DFT results

formula & space group & system & method & vacuum work function [eV] \\
\hline
Ir3 Th7 (0001) surface & #186 & 4 Th termination above 3 Th & r²SCAN & 3.04 \\
Nb8 Pt1 S20 (101) surface & #12 & S termination above 3 S & r²SCAN+rVV10 & 5.54 \\